DFT results

Crystal	Case	Theory	Remark	Result
amorphous Si3N4 with F and NH surface densities of 4.3 and 4.3 nm⁻², respectively	reaction N-H* + Mo(PhEt)2 → N-Mo(PhEt)(PhEt·H)* (Mo(PhEt)2 = bis(ethylbenzene)molybdenum), in-plane cell area 1.16 nm²	r2SCAN+rVV10	one patch of a glass that a learned potential made; the slab has a lower form	qB(reacting N, TS) from Bader charge analysis -2.10 e; qB(reacting H, TS) from Bader charge analysis 0.26 e; qB(reacting Mo, TS) from Bader charge analysis 1.32 e; qB(reacting C, TS) from Bader charge analysis -0.19 e
pristine W(110)	reaction [C6H5N]H* + MoOCl4 → [C6H5N]MoCl4(OH)* at a full inhibitor layer of aniline (bound by aniline → C6H6N* + ½ H2; 2.7 per nm²), in-plane cell area 1.48 nm²	r2SCAN+rVV10	-	qB(reacting N, TS) from Bader charge analysis -1.38 e; qB(reacting H, TS) from Bader charge analysis 0.56 e; qB(reacting Mo, TS) from Bader charge analysis 1.83 e; qB(reacting O, TS) from Bader charge analysis -1.21 e